First-principles data

crystal; space group; case; functional; remark; result
first transition state for breaking the Ta-O bond between TaO(OH)₂ and OTaO(OH)₂ (Ta₂O₅ cluster model) by HF₂⁻ in the presence of NH₄⁺ in water; -; "3 further explicit waters, etchant at 1 mol/L, its parts already together, a path on which the metal first binds the new group; at this point: Ta-F forms and H transfer"; ωB97M-V/SMD//B3LYP-D4; -; "Wiberg bond index of the Ta–O bond to the leaving group 0.77; net atomic charge of the tantalum centre from intrinsic atomic orbitals 1.94 e; IAO atomic charge on the departing O atom -0.81 e"
ditungsten carbide (W₂C); P3̄1m; Au hopping between interstitial positions; RPBE on r²SCAN geometries; not checked against measurements; "activation energy for migration within the (001) plane 1.36 eV; 3D migration barrier 2.48 eV; transition-state solution energy of Au, highest saddle, vs. elemental bulk Au 7.41 eV"
W at the Σ3 (112)[1-10] symmetric tilt grain boundary in fcc Cu; -; substituting for Cu, 3.19 solute atoms per nm²; LAK + Landauer transport; "the same calculation in r2SCAN missed its lab check on pure metals' clean boundaries; may not be converged"; "segregation-induced change in GB specific resistance 1.02 fΩ m²; RA 1.13 fΩ m²; mean electron reflection probability 56.1 %; Landauer conductance per unit area 0.4946 ×10¹⁵ S/m²"
amorphous indium gallium oxide with an atomic In:Ga ratio of 1:5; -; "O atom (neighbours Ga at 1.83 Å (which has 4 O), Ga at 1.95 Å (5 O), In at 2.07 Å (4 O); 2.74 Å from the defect) at an O vacancy (charge +2; the missing O was bonded to 1 In and 2 Ga; nearest metals Ga at 2.2 Å, Ga at 2.4 Å, Ga at 2.8 Å, Ga at 2.8 Å and In at 2.9 Å)"; r²SCAN ΔSCF; "not checked against measurements; a learned potential made the glass; without the cell's charged background, about 0.2 eV higher per unit of positive charge"; O 1s core-level binding energy shift relative to the O average in the defect-free film 0.43 eV
diamond cubic silicon; Fd3̄m; Al_Si–Se_Si complex, μ_tot(q = +1) = 0 μB, μ_tot(q = 0) = 1 μB; HSE06; such values missed their lab check; "Franck–Condon shift d_FC in charge state +1, from the geometry of charge state 0 0.05 eV; Huang–Rhys factor on the q = +1 potential energy surface, starting from the q = 0 structure 2.2; accepting-mode phonon energy ħΩ for charge state +1, along the +1/0 configuration coordinate 22 meV; Franck–Condon shift d_FC in charge state 0, from the geometry of charge state +1 0.04 eV; Huang–Rhys factor on the q = 0 potential energy surface, starting from the q = +1 structure 2.0; accepting-mode phonon energy ħΩ for charge state 0, along the +1/0 configuration coordinate 21 meV"
reaction Ru(acac)2(CO)2* → Ru(CH3C(O)CHC(CH2)O)(acac)(CO)2* + H* on Al/Ru-terminated RuAl(110); -; acac: acetylacetonate; rev-vdW-DF2; -; "breaking C-H bond distance at the TS 1.45 angstrom; ν‡ (magnitude of the imaginary frequency, fixed slab) 781 1/cm; net Bader charge of the adsorbate at the transition state -2.22 e; ZPE difference between transition state and initial state -0.09 eV"
p(2×2)-O/Ir(111) (0.25 ML, fcc hollow); -; "Cl atom (bonded to Mo, and to Ir of the surface; one of 2 alike) of intact adsorbed MoCl5, adsorbed at a surface density of 0.98 × 10¹⁴ per cm²"; PBEsol ΔSCF on r²SCAN+rVV10 geometries; "not checked against measurements; may be in another magnetic state; at best metastable, as a reacted form is lower; a bond of the surface opens"; BE(Cl 2p3/2) + Φ(adsorbate-free surface) − BE(Cl 2p3/2, Cl bonded to H in HCl gas) -3.76 eV
wurtzite gallium nitride; P6₃mc; point defect Mo_Ga, charge +2, spin 1/2, about Cs symmetry, nucleus: Ga with 4 N at 1.92 to 2.01 Å, 3.26 Å from the atom with the most spin, mean of 2 alike; HSE06; the isotropic part lacks core polarization; "⁶⁹Ga principal hyperfine coupling constant (smallest in magnitude) 60.9 MHz; intermediate-magnitude principal value of the ⁶⁹Ga hyperfine tensor 61.4 MHz; largest-magnitude principal value of the ⁶⁹Ga hyperfine tensor 76.1 MHz"
MoBr₄ + SiH₂I₂ → MoBr₃I + SiH₂BrI ligand-exchange transition state in the gas phase; -; triplet pathway; ωB97X-D3(BJ); -; "Mo···Br separation in the bond undergoing cleavage 2.63 angstrom; breaking-bond Mo-Br MBO 0.59; Si···I separation in the bond undergoing cleavage 2.69 angstrom; breaking-bond Si-I MBO 0.65; distance between the Mo and I atoms of the bond being made 2.62 angstrom; Mayer bond index for the forming Mo-I bond 0.93"
ordered Hf₀.₅Zr₀.₅O₂; Pc; C_O–N_O complex, polar orthorhombic phase, Hf and Zr in alternate (001) planes, charge -1, at a 4-fold site of O and a 3-fold site of O, C1 symmetry, atom: the defect's C, with 1 N, 4 Zr, 2 Hf and 3 O as neighbours; r2SCAN; -; "Einstein frequency along the stiffest axis (all other atoms fixed) 727 1/cm; ν̃_E (intermediate-stiffness axis, all other atoms fixed) 565 1/cm; ν̃_E (softest axis, all other atoms fixed) 451 1/cm"
orthorhombic Hf0.5Zr0.5O2(100) on amorphous SiO2; -; "O atom (bonded to 1 Si at 1.63 Å, 1 Hf at 2.09 Å and 1 Zr at 2.33 Å; 3.2 Å from the defect's centre; at the interface) at an O vacancy with added H (charge 0; spin moment 1 μB; 0.7 Å into the orthorhombic Hf0.5Zr0.5O2 from the interface) in a stack"; r²SCAN ΔSCF on HSE06 geometries; "atoms' shifts narrowly missed their lab check; one small model of the interface; the alloy is an ordered stand-in; the mean of any spin-split line"; O 1s CLS referenced to the mean line inside the orthorhombic Hf₀.₅Zr₀.₅O₂ without the defect 0.41 eV
clean anatase-TiO₂(101) slab; -; "Cl atom (bonded to Si; one of 5 alike) of intact adsorbed Si2Cl6, adsorbed at a surface density of 0.86 × 10¹⁴ per cm²"; r²SCAN ΔSCF on r²SCAN+rVV10 geometries; "not checked against measurements; at best metastable, as a reacted form is lower"; "Cl 2p3/2 core-level shift (CLS) from the line of Cl bound to Si in gas-phase Si₂Cl₆ -0.59 eV; initial-state term of ΔE_B(Cl 2p3/2) relative to Cl attached to Si in Si₂Cl₆ gas 0.42 eV; final-state relaxation contribution to the Cl 2p3/2 chemical shift from chlorine bonded to silicon in the free Si₂Cl₆ molecule -1.01 eV"
amorphous indium gallium oxide with an atomic In:Ga ratio of 3:1; -; "Ga atom (bonded to 4 O; 3.24 Å from the defect) at interstitial H (charge -1; as H on metal; nearest metals Ga at 1.6 Å, Ga at 2.9 Å, In at 2.9 Å, In at 3.0 Å and Ga at 3.2 Å)"; HSE06 on r²SCAN geometries; "such values missed their lab check; a learned potential made the glass; usually not the lowest form at this charge"; ⁷¹Ga quadrupole coupling constant (C_Q) 12.6 MHz
α-Al2O3; R-3c; Ni on Al's site, charge -1, spin 1, about C3 symmetry, nucleus: Ni with 6 O at 1.98 to 2.07 Å, part of the defect and with the most spin; DD-PBE0 on HSE06 geometries; -; atomic spin population (Voronoi partitioning) 1.749 electrons
amorphous indium gallium oxide with an atomic In:Ga ratio of 1:2; -; "Ga atom (bonded to 6 O; 3.73 Å from the defect) at an O vacancy (charge 0; the missing O was bonded to 1 In and 2 Ga; nearest metals Ga at 1.6 Å, In at 1.7 Å, Ga at 1.9 Å, Ga at 3.0 Å and Ga at 3.4 Å)"; LAK on r²SCAN geometries; "such values missed their lab check; a learned potential made the glass"; ⁷¹Ga quadrupole coupling constant (C_Q) 6.7 MHz
clean rutile SnO₂ (110) surface; -; ordered monolayer of the carboxylic acid C5H10O2 (R-COOH → RCOO* + H*, R = butyl, H* on a surface anion), surface density 2.33 molecules per nm², 1 in each cell; optB88-vdW on rev-vdW-DF2 geometries; "not checked against measurements; sensitive to the slab's thickness"; ΔE_rxn per molecule (vs uncoated surface + gas, negative if favourable) -3.07 eV
monoclinic ZrO₂(1̄11) hydroxylated to 4.5 bridged OH groups/nm²; -; "C atom (in C7H12NZr; bonded to 3 H and N; one of 2 alike) of the adsorbed product of the step O-Zr(C5H5)(NMe2)2* → O-ZrH(C5H5)(NMe2)* + MeN=CH2 (earlier: ZrCp(NMe2)3 binds at O-H and loses NMe2 as HNMe2), adsorbed at a surface density of 0.75 × 10¹⁴ per cm²"; HSE06 ΔSCF on r²SCAN+rVV10 geometries; "its lab check passed, but had no case like this; the product may have lower forms"; C 1s BE (vs. E_vac of the adsorbate-free surface, one-point calibration to experiment) 290.10 eV
the reaction 2 MoOCl4(g) + Si2H6(g) → MoSi2(s) + MoO2Cl2(g) + 3 Cl2(g) + 3 H2(g); -; -; r²SCAN+rVV10//rev-vdW-DF2; this method missed its lab check, putting depositions too far uphill; "ΔE_rxn (electronic) 4.86 eV; reaction free energy at 200 °C with each gas at 1 bar 2.54 eV; reaction free energy at 300 °C with each gas at 1 bar 2.10 eV; reaction free energy at 400 °C with each gas at 1 bar 1.66 eV"
wurtzite aluminum nitride; P6₃mc; B_Al–Hf_Al complex, charge 0, spin 1/2, about C1 symmetry, nucleus: Al with 4 N at 1.88 to 1.95 Å, 2.87 Å from the atom with the most spin; HSE06; the isotropic part lacks core polarization; "isotropic ²⁷Al HFCC 4.13 MHz; ²⁷Al anisotropic hyperfine constant b (A∥ = a + 2b) 5.43 MHz"
oxidation of the Si-C bond in Si(OSiH₃)₂(OH)-CH₃ (a low-k organosilicate cluster model) by peroxyacetic acid in aqueous solution; -; reactants plus 3 explicit H2O, etchant conc. 1 M, multistep oxidative route; B3LYP-D4/C-PCM; this method missed its lab check; free energy difference at 25 °C between the two points that fix the ωB97M-V barrier (upper minus lower) 131.8 kJ mol⁻¹
α-cristobalite SiO₂(101) with a single-silanol density of 4.9 nm⁻²; -; "reaction O-SiI3* + NH3 → O-SiI2(NH2)* + HI (co-reactant's ligand exchange; following O-H* + SiI4 → O-SiI3* + HI; the grafted Si is bonded to one O of the surface), simulation cell of area 1.63 nm²"; HSE06-D3(BJ)//r²SCAN+rVV10 with a CCSD(T) cluster correction; not checked against measurements; "reactant E_ad (negative for exothermic adsorption) -0.65 eV; final-state energy with the by-product desorbed, referenced to the isolated reactants -0.07 eV; pre-desorption reaction energy E_rxn (vs. separated reactants) -0.48 eV; gaseous product desorption energy 0.41 eV"
zinc-blende GaSb; F-43m; interstitial Mg, charge +2; r2SCAN; -; "magnesium–gallium distance for the 4 closest gallium neighbors 2.80 angstrom; longitudinal force constant Φ_L(Mg–Ga) for the 4 Ga atoms nearest to Mg 2.2 eV/Å²; magnesium–antimony distance for the 6 closest antimony neighbors 3.10 angstrom; longitudinal force constant Φ_L(Mg–Sb) for the 6 Sb atoms nearest to Mg 1.1 eV/Å²"
reaction Ni(acac)2(g) + 23/2 O2(g) → Ni(s) + 10 CO2(g) + 7 H2O(g); -; acac: acetylacetonate; CCSD(T) with measured sublimation enthalpies; -; reaction enthalpy at 298 K -50.32 eV
ZnInGaO4; R3m; V on In's site, ordered model, charge +1, 1 unpaired electron, no free-carrier scattering, averaged over directions; PBEsol (partly with r²SCAN force constants) + T-matrix and Boltzmann transport; "the same calculation in r2SCAN missed its lab check on dopants that give free carriers; the defect's scattering is probably a little low; leaves out scattering by the defect's spin or reorientation; the change in the bonds probably reaches beyond the atoms calculated; the real, disordered material conducts heat much less well; sensitive to a small gap between the defect's levels"; number density of defects degrading the 300 K lattice thermal conductivity by 10% 4.8e+19 cm⁻³